DFT (r2SCAN) predicts that a Ga atom (bonded to 5 O; to 4 O without the defect; 3.99 Å from the defect) at interstitial H (charge -1; as H on metal; nearest metals In at 1.9 Å, Zn at 1.9 Å, Zn at 2.5 Å, In at 3.2 Å and In at 3.3 Å) in amorphous InGaZnO4 (cooled at 3 K/ps) (remark: not checked against measurements; a learned potential made the glass; usually not the lowest form at this charge; includes a lasting rearrangement of the glass; without the cell's charged background, about 0.2 eV higher per unit of positive charge; with the core hole its sign may differ) has a Ga 1s binding energy shift in the initial-state approximation, relative to the Ga mean in the pristine film of -0.40 eV and an initial-state Ga 1s core-level binding energy shift relative to the same atom in the defect-free structure of -0.26 eV.